HSE06 on r2SCAN geometries run on amorphous oxide with a metal composition of In:Ga:Zn = 1:1:4, O atom (bonded to 2 In, 1 Ga and 1 Zn; 2.91 Å from the defect) at interstitial H (charge -1; as H on metal; nearest metals In at 1.8 Å, Ga at 2.4 Å, Zn at 2.6 Å, Zn at 2.7 Å and Ga at 3.3 Å) (remark: such values missed their lab check; a learned potential made the glass; usually not the lowest form at this charge) finished: NQCC C_Q for ¹⁷O = -2.91 MHz
PBE0-D3(BJ) run on gas-phase reaction [CuBr]2 → 2 CuBr (remark: not checked against measurements) finished: reaction enthalpy for dissociation at 298 K = 217.2 kJ mol⁻¹, ΔS(298 K, 1 bar) for the reaction = 142 J/(mol K)
HSE06-D3//r2SCAN+rVV10 run on TiBr4/a-Al2O3 with 7.2 surface OH groups per nm², intact molecule, surface coverage 0.90 nm^-2 (remark: not checked against measurements; partly dissociated, with a bond stretched by over 18%; one small patch, and a learned potential made the glass; the surface is metastable, as it has a lower form; a bond of the surface opens) finished: E_ads (negative for stable adsorption) = -1.99 eV
LAK on r2SCAN geometries run on amorphous InGaZnO4, Ga atom (bonded to 4 O; 3.61 Å from the defect) at interstitial H (charge -1; as a hydroxyl; nearest metals Ga at 2.5 Å, In at 2.7 Å, In at 2.9 Å, In at 2.9 Å and Zn at 3.0 Å) (remark: such values missed their lab check; a learned potential made the glass; it may ionize in a larger cell; metals trap two of the electrons, and in HSE06 such forms are almost never as stable as charge +1; includes a lasting rearrangement of the glass) finished: ⁷¹Ga quadrupolar coupling constant C_Q = 25.5 MHz